[r2SCAN meta-GGA] F-decorated V_N near the interface between Al₂O₃ and GaN(0001), 0.9 Å into the GaN from interface 2, the N face, (000-1), of GaN against Al2O3 (remark: one site in one model; not checked against measurements): binding energy (positive if bound) relative to interstitial F 5.1 Å into the GaN (Fermi level at mid-gap of GaN) = 4.70 eV, binding energy (positive if bound) relative to interstitial F 5.1 Å into the GaN (Fermi level at the CBM of GaN) = 2.82 eV